When intermetallic YRh2Pt (#166) is calculated with r2SCAN, the E_f is -0.77 eV per atom.
When KAuI2Br2 (#14) is calculated with r2SCAN+rVV10, the E_f is -0.73 eV per atom.
When barium scandium bismuth sulfide (Ba2Sc2Bi2S) (#139) is calculated with r2SCAN+rVV10, the E_f is -1.35 eV per atom.
We ran r2SCAN on intermetallic Ca6MgZn2 (#71) and found that its E_f is -0.13 eV per atom.
We ran r2SCAN+rVV10 on CsLi2Sb (Pmmn) and found that its E_f is -0.70 eV per atom.
We ran r2SCAN on Sn3B4O9 (P21/c) and found that its E_f is -2.14 eV per atom.
We ran r2SCAN on intermetallic DyTl (#221) and found that its E_f is -0.45 eV per atom.
When intermetallic Mg4Ag5Ga2 (#10) is calculated with r2SCAN, the E_f is -0.12 eV per atom.
When CoGaBrCl4 (#2) is calculated with r2SCAN+U+rVV10, the E_f is -1.07 eV per atom.
When strontium platinum phosphide (Sr2Pt4P3) (#119) is calculated with r2SCAN, the E_f is -1.04 eV per atom.
When intermetallic ZrFeAl (#74) is calculated with r2SCAN, the E_f is -0.40 eV per atom.
When potassium cadmium fluoride (K6CdF12) (#148) is calculated with r2SCAN, the E_f is -2.27 eV per atom.
When Ba2LaCu2CoO7 (#47) is calculated with r2SCAN+U, the E_f is -2.16 eV per atom.
Experiment gives V2O4 (P21/c) a formation enthalpy of -344 kcal/mol (298 K). When paramontroseite VO2 (Pnma) is calculated with r2SCAN+U, the E_f is -2.41 eV per atom.
We ran r2SCAN on intermetallic Ca3LaZn4 (#123) and found that its E_f is -0.26 eV per atom.
When LaCu2Ga2 (I4/mmm) is calculated with r2SCAN, the E_f is -0.44 eV per atom.